Task: estimate the vdW-DF2 result for Ta3Nb5AlGaGe2 in P1.
Answer: atomic volume 18.1 A^3/atom